Computed values

gaseous BCl2(hmds), name: (bis(trimethylsilyl)amino)dichloroborane by B2GP-PLYP-D3(BJ)//ωB97X-D3(BJ) -> ionization energy without geometry relaxation 9.39 eV